We ran r2SCAN+rVV10 and r2SCAN on Tl₂S₅ (space group P2₁2₁2₁) and found that its wavenumber ν̃ of the most intense IR line is 469 cm⁻¹, its absolute infrared intensity of the most intense band is 102 km/mol, its ΣI_IR is 896 km/mol and its highest LO frequency of the IR-active modes is 491 cm⁻¹.
We ran r2SCAN and PBEsol+U on NiIn2S4 (space group Imma) and found that its wavenumber ν̃ of the most intense IR line is 237 cm⁻¹, its absolute infrared intensity of the most intense band is 489 km/mol, its ΣI_IR is 2364 km/mol and its highest LO frequency of the IR-active modes is 367 cm⁻¹.